Simulation summary

Compound	Case	Theory	Remark	Result
bare TiN(100) surface	reaction [C8H17O3P]H* + MoO2Cl2 → [C8H17O3P]MoOCl2(OH)* at a full inhibitor layer of octylphosphonic acid (bound by OctPO3H2 → PC8H18O3* + ½ H2; 5.0 per nm²), less one molecule per cell,, surface cell area 1.78 nm², p = 10 Pa	transition-state theory on rev-vdW-DF2//r2SCAN+rVV10	not checked against measurements; a higher saddle may lie on the way; from a constrained structure, not a true saddle; its electronic state is in doubt; the top may be a constrained point on the way into the layer; with estimated vibrations	Arrhenius activation energy for reaction from the adsorbed state (400 °C) 0.95 eV; log10 of the rate constant from the adsorbed state in s⁻¹ at 400 °C 4.8; log10 of the reverse rate constant in s⁻¹ at 400 °C 3.3; log10 of the forward turnover frequency in s⁻¹ at 400 °C, neglecting the reverse reaction -3.2
fluorine-functionalized amorphous HfO2 at a coverage of 6.7 F/nm²	tricarbonyl(trimethylenemethane)ruthenium adsorbed on a full inhibitor layer of aniline (bound by aniline → aniline*; 3.3 per nm²), surface cell area 1.19 nm², p = 10 Pa	transition-state theory on HSE06-D3(BJ)//r2SCAN+rVV10	not checked against measurements; one patch of a glass that a learned potential made; the slab has a lower form; with estimated vibrations	log₁₀ of the equilibrium fractional surface coverage of the undissociated molecule at 250 °C, reactions excluded -8.5
clean (0001) facet of Ru	reaction Ru(EtCp)2 → C14H17Ru* + H* (by C-H scission; Ru(EtCp)2 = bis(ethylcyclopentadienyl)ruthenium) at a full inhibitor layer of octylphosphonic acid (bound by OctPO3H2 → PC8H18O3* + ½ H2; 5.7 per nm²), surface cell area 1.57 nm², p = 10 Pa	transition-state theory on rev-vdW-DF2//r2SCAN+rVV10	not checked against measurements; a structure isn't fully relaxed; a surface atom is drawn up, over an unknown barrier; from a constrained structure, not a true saddle; the final products' energy is unknown; with estimated vibrations	log10 of the site-normalized net reaction rate in s⁻¹ at 150 °C, with competing channels neglected -145.0; log10 of the site-normalized net reaction rate in s⁻¹ at 250 °C, with competing channels neglected -117.6; log10 of the site-normalized net reaction rate in s⁻¹ at 350 °C, with competing channels neglected -98.9
clean (110) facet of W	reaction [C8H17S]* + HfCl4 → Cl* + [C8H17S]HfCl3 at a full inhibitor layer of 1-octanethiol (bound by OctSH → C8H17S* + ½ H2; 6.1 per nm²), surface cell area 1.48 nm², p = 10 Pa	transition-state theory on rev-vdW-DF2//r2SCAN+rVV10	not checked against measurements; from a constrained structure, not a true saddle; the top may be a constrained point on the way into the layer; with estimated vibrations	log10 of the rate constant from the adsorbed state in s⁻¹ at 250 °C -41.8
amorphous SiO2 with 4.1 OH/nm²	reaction Mo(CO)6 → Mo(CO)5* + CO at a full inhibitor layer of (dimethylamino)dimethyl(octyl)silane (bound by SiMe2(nOct)(NMe2) + H* → SiC10H23* + C2H7N; 2.8 per nm²), lateral cell area: 1.45 nm²	ωB97M-V//r2SCAN+rVV10	not checked against measurements; a higher saddle may lie on the way; an unconfirmed saddle; one patch of a glass that a learned potential made; the slab has a lower form	E_TS − E(separated reactants) 1.77 eV; E_a from the adsorbed state 2.61 eV; TS energy on the inhibited surface relative to that on the uninhibited surface, each at its best site 1.55 eV
disordered RuO2 layer on Ru(0001), with 3.8 OH per nm² (a model of ruthenium's native oxide), carrying the product of O-H* + Mo(NMe2)4 → O-Mo(NMe2)3* + HNMe2	reaction Mo(NMe2)3* + H2 → MoH(NMe2)2* + HNMe2, surface cell area 1.57 nm², p = 10 Pa	transition-state theory on optB88-vdW//r2SCAN+rVV10	not checked against measurements; its electronic state is in doubt; one patch of a glass that a learned potential made; the precursor's own reaction is doubtful	Arrhenius activation energy for reaction from the adsorbed state (250 °C) 2.15 eV; log10 of the rate constant from the adsorbed state in s⁻¹ at 250 °C -10.5; log10 of the reverse rate constant in s⁻¹ at 250 °C -0.9; E_A (Arrhenius) for volatile product desorption at 250 °C 0.78 eV; lg(k_des/s⁻¹) for gaseous product desorption, T = 250 °C 10.4; log10 of the reaction probability at 250 °C -21.6
bare Co(0001)	reaction CoCp(CO)2 → Co(CO)2* + C5H5* (CoCp(CO)2 = dicarbonyl(cyclopentadienyl)cobalt) at a full inhibitor layer of aniline (bound by aniline → C6H6N* + ½ H2; 2.0 per nm²), less one molecule per cell,, 1.47 nm² cell, gas at 10 Pa	transition-state theory on r2SCAN+rVV10	not checked against measurements; from a constrained structure, not a true saddle; other bonds change too; the product can fall back, so it assumes a further step that takes 1 s; with estimated vibrations	log10 of the site-normalized net reaction rate in s⁻¹ at 150 °C, with competing channels neglected -12.1; log10 of the site-normalized net reaction rate in s⁻¹ at 250 °C, with competing channels neglected -9.7; log10 of the site-normalized net reaction rate in s⁻¹ at 350 °C, with competing channels neglected -8.1
clean (111) facet of Cu	reaction Ru(dmpd)2 → Ru(dmpd)* + dmpd* (Ru(dmpd)2 = bis(2,4-dimethylpentadienyl)ruthenium) at a full inhibitor layer of butanethiol (bound by BuSH → C4H9S* + ½ H2; 6.1 per nm²), less one molecule per cell,, surface cell area 1.48 nm², p = 10 Pa	transition-state theory on optB88-vdW//r2SCAN+rVV10	not checked against measurements; a surface atom is drawn up, over an unknown barrier; from a constrained structure, not a true saddle; its electronic state is in doubt; the final products' energy is unknown; with estimated vibrations	log10 of the site-normalized net reaction rate in s⁻¹ at 150 °C, with competing channels neglected -48.2; log10 of the site-normalized net reaction rate in s⁻¹ at 250 °C, with competing channels neglected -39.2; log10 of the site-normalized net reaction rate in s⁻¹ at 350 °C, with competing channels neglected -33.0
clean (111) facet of Pt	reaction C2H3O2* + H2O → AcOH + OH* at a full inhibitor layer of acetic acid (bound by AcOH → C2H3O2* + ½ H2; 7.2 per nm²), lateral cell area: 1.67 nm²	rev-vdW-DF2//r2SCAN+rVV10	r2SCAN+rVV10 missed its lab check on layers' densities and losses	reaction energy with the products still adsorbed, referenced to the separated reactants -0.27 eV; reaction energy from the separated reactants to the separated products 0.76 eV; byproduct desorption energy, E_des 1.03 eV
Si0.5Ge0.5(100) whose mixed Si-Ge dimers bear OH on Si and H on Ge, on alternating sides of the row	reaction Ge-H* + Ru(EtCp)2 → Ge-Ru(EtCp)* + EtCpH (Ru(EtCp)2 = bis(ethylcyclopentadienyl)ruthenium), lateral cell area: 1.22 nm²	rev-vdW-DF2//r2SCAN+rVV10	not checked against measurements; one random arrangement of the alloy	reaction energy with the products still adsorbed, referenced to the separated reactants -0.21 eV; reaction energy from the separated reactants to the separated products 1.48 eV; byproduct desorption energy, E_des 1.70 eV
clean (110) facet of Mo	reaction Mo(CO)6 → Mo(CO)5* + CO* at a full inhibitor layer of butyltrihydroxysilane (bound by Si(nBu)(OH)3 → SiC4H11O3* + ½ H2; 5.2 per nm²), less one molecule per cell,, surface cell area 1.54 nm², p = 10 Pa	transition-state theory on r2SCAN+rVV10	not checked against measurements; from a constrained structure, not a true saddle; the final products' energy is unknown; the reference layer relaxed to a lower form; with estimated vibrations	log10 of the site-normalized net reaction rate in s⁻¹ at 150 °C, with competing channels neglected -48.0; log10 of the site-normalized net reaction rate in s⁻¹ at 250 °C, with competing channels neglected -39.5; log10 of the site-normalized net reaction rate in s⁻¹ at 350 °C, with competing channels neglected -33.7
Cu2O(100) with 5.6 bridging OH per nm² (a model of copper's native oxide), carrying the product of O-H* + RuCpEt(CO)2 → O-RuEt(CO)2* + CpH	H2 adsorbed, lateral cell area: 1.43 nm²	transition-state theory on r2SCAN+rVV10	not checked against measurements; the precursor's own reaction is doubtful	log10 A (s⁻¹), molecular desorption, 250 °C 12.7; 150 °C rate constant for desorption as the intact molecule, as log10(k/s⁻¹) 12.7; 250 °C rate constant for desorption as the intact molecule, as log10(k/s⁻¹) 12.7; 350 °C rate constant for desorption as the intact molecule, as log10(k/s⁻¹) 12.7; 450 °C rate constant for desorption as the intact molecule, as log10(k/s⁻¹) 12.7
rutile SnO2(110) with 4.7 nm⁻² terminal OH and 4.7 nm⁻² bridging OH	reaction O-H* + Ru(dmbd)(CO)3 → O-Ru(CO)3(dmbd·H)* (Ru(dmbd)(CO)3 = tricarbonyl(2,3-dimethylbutadiene)ruthenium), lateral cell area: 1.29 nm²	HSE06-D3(BJ)//r2SCAN+rVV10	r2SCAN+rVV10 missed its lab check on barriers; other bonds change too; sensitive to the slab's thickness; the saddle may be that of another motion	E_a from the adsorbed state 1.22 eV; E_TS − E(separated reactants) 0.51 eV
clean (111) facet of Ir	MoO2Cl2 adsorbed on a full inhibitor layer of butanethiol (bound by BuSH → C4H9S* + ½ H2; 5.7 per nm²), lateral cell area: 1.59 nm²	r2SCAN+rVV10	-	nearest-neighbour distance from the molecule's Mo to inhibitor H 2.98 angstrom; height of the precursor Mo atom above the topmost heavy atom of the undisturbed layer 1.6 angstrom; sum of the Bader net atomic charges over the adsorbed molecule -0.36 e
(2×1)-reconstructed Si(100) with each dimer capped by one OH and one H (OH groups all on the same side of the row)	MoCl5 adsorbed on a full inhibitor layer of (dimethylamino)trimethylsilane (bound by SiMe3(NMe2) + H* → SiC3H9* + C2H7N; 3.4 per nm²), lateral cell area: 1.18 nm²	rev-vdW-DF2//r2SCAN+rVV10	not checked against measurements	adsorption energy of the intact molecule, negative when bound -0.61 eV
amorphous Si3N4 with 4.3 NH2 and 4.3 NH per 100 Å² of surface	reaction [C8H17O3P]H* + MoO2Cl2 → [C8H17O3P]MoO2Cl* + HCl at a full inhibitor layer of octylphosphonic acid (bound by OctPO3H2 + NH2* → PC8H18O3* + NH3; 4.3 per nm²), less one molecule per cell,, lateral cell area: 1.16 nm²	r2SCAN+rVV10	an unconfirmed saddle; one patch of a glass that a learned potential made; the reference layer relaxed to a lower form; the slab has a lower form	atoms-in-molecules (AIM) charge of the reacting O atom at the transition state -1.47 e; atoms-in-molecules (AIM) charge of the reacting H atom at the transition state 0.45 e; atoms-in-molecules (AIM) charge of the reacting Mo atom at the transition state 2.63 e; atoms-in-molecules (AIM) charge of the reacting Cl atom at the transition state -0.52 e